When Co₄₅B₂₇Y₁₈Fe₁₀ metallic glass is calculated with r²SCAN (remark: a learned potential made the glass), the harmonic phonon specific heat at 100 K is 0.223 J/g·K, the harmonic phonon specific heat at 150 K is 0.306 J/g·K, the harmonic phonon specific heat at 200 K is 0.358 J/g·K, the harmonic phonon specific heat at 250 K is 0.392 J/g·K, the harmonic phonon specific heat at room temperature is 0.416 J/g·K and the harmonic phonon specific heat at 400 K is 0.443 J/g·K. When Zr₅₅Ta₂₅Si₂₀ metallic glass is calculated with r²SCAN (remark: a learned potential made the glass), the harmonic phonon specific heat at 100 K is 0.159 J/g·K, the harmonic phonon specific heat at 150 K is 0.196 J/g·K, the harmonic phonon specific heat at 200 K is 0.215 J/g·K, the harmonic phonon specific heat at 250 K is 0.225 J/g·K, the harmonic phonon specific heat at room temperature is 0.231 J/g·K and the harmonic phonon specific heat at 400 K is 0.238 J/g·K. We ran r²SCAN+rVV10 on amorphous 50.4Nb₂O₅–36.1WO₃–13.5SiO₂ (mol%) (remark: a learned potential made the glass; the cells have voids) and found that its harmonic phonon specific heat at 100 K is 0.186 J/g·K, its harmonic phonon specific heat at 150 K is 0.272 J/g·K, its harmonic phonon specific heat at 200 K is 0.339 J/g·K, its harmonic phonon specific heat at 250 K is 0.389 J/g·K, its harmonic phonon specific heat at room temperature is 0.428 J/g·K and its harmonic phonon specific heat at 400 K is 0.481 J/g·K. We ran r²SCAN+rVV10 on amorphous 63Al₂O₃–37Y₂O₃ (mol%) (remark: a learned potential made the glass) and found that its harmonic phonon specific heat at 500 K is 0.727 J/g·K and its harmonic phonon specific heat at 600 K is 0.758 J/g·K. We ran r²SCAN+rVV10 on a-Ge₃₅Sb₁₄Se₂₉Te₂₂ (remark: a learned potential made the glass) and found that its harmonic phonon specific heat at 100 K is 0.202 J/g·K, its harmonic phonon specific heat at 150 K is 0.232 J/g·K, its harmonic phonon specific heat at 200 K is 0.246 J/g·K, its harmonic phonon specific heat at 250 K is 0.253 J/g·K, its harmonic phonon specific heat at room temperature is 0.257 J/g·K and its harmonic phonon specific heat at 400 K is 0.261 J/g·K. When Co₆₅Zr₂₀B₁₅ metallic glass is calculated with r²SCAN (remark: a learned potential made the glass), the harmonic phonon specific heat at 100 K is 0.219 J/g·K, the harmonic phonon specific heat at 150 K is 0.295 J/g·K, the harmonic phonon specific heat at 200 K is 0.337 J/g·K, the harmonic phonon specific heat at 250 K is 0.363 J/g·K, the harmonic phonon specific heat at room temperature is 0.380 J/g·K and the harmonic phonon specific heat at 400 K is 0.399 J/g·K. When a-Hf₀.₄₅Zr₀.₂₃Si₀.₁₈Al₀.₁₄O₁.₃₃₃N₀.₃₉₈ is calculated with r²SCAN+rVV10 (remark: a learned potential made the glass), the harmonic phonon specific heat at 100 K is 0.136 J/g·K, the harmonic phonon specific heat at 150 K is 0.209 J/g·K, the harmonic phonon specific heat at 200 K is 0.269 J/g·K, the harmonic phonon specific heat at 250 K is 0.316 J/g·K, the harmonic phonon specific heat at room temperature is 0.352 J/g·K and the harmonic phonon specific heat at 400 K is 0.400 J/g·K. When amorphous 57.4B₂O₃–36.1SiO₂–6.6Na₂O (mol%) is calculated with r²SCAN+rVV10 (remark: a learned potential made the glass), the harmonic phonon specific heat at 100 K is 0.333 J/g·K, the harmonic phonon specific heat at 150 K is 0.484 J/g·K, the harmonic phonon specific heat at 200 K is 0.620 J/g·K, the harmonic phonon specific heat at 250 K is 0.740 J/g·K, the harmonic phonon specific heat at room temperature is 0.846 J/g·K and the harmonic phonon specific heat at 400 K is 1.02 J/g·K. When amorphous 69.5ZrO₂–15.8SiO₂–5.3Al₂O₃–9.5TiO₂ (mol%) is calculated with r²SCAN+rVV10 (remark: a learned potential made the glass), the harmonic phonon specific heat at 100 K is 0.189 J/g·K, the harmonic phonon specific heat at 150 K is 0.302 J/g·K, the harmonic phonon specific heat at 200 K is 0.393 J/g·K, the harmonic phonon specific heat at 250 K is 0.462 J/g·K, the harmonic phonon specific heat at room temperature is 0.514 J/g·K and the harmonic phonon specific heat at 400 K is 0.582 J/g·K. We ran r²SCAN+rVV10 on amorphous 30.1Ga₂O₃–49.6SnO₂–20.3In₂O₃ (mol%) (remark: a learned potential made the glass) and found that its harmonic phonon specific heat at 100 K is 0.172 J/g·K, its harmonic phonon specific heat at 150 K is 0.255 J/g·K, its harmonic phonon specific heat at 200 K is 0.320 J/g·K, its harmonic phonon specific heat at 250 K is 0.368 J/g·K, its harmonic phonon specific heat at room temperature is 0.404 J/g·K and its harmonic phonon specific heat at 400 K is 0.450 J/g·K. We ran r²SCAN+rVV10 on a-Si₈₈H₁₂ (mass density 2.281 g cm⁻³) (remark: a learned potential made the glass) and found that its harmonic phonon specific heat at 500 K is 0.880 J/g·K and its harmonic phonon specific heat at 600 K is 0.908 J/g·K. We ran r²SCAN on amorphous Ni60Co24B16 (remark: a learned potential made the glass) and found that its harmonic phonon specific heat at 500 K is 0.464 J/g·K and its harmonic phonon specific heat at 600 K is 0.471 J/g·K.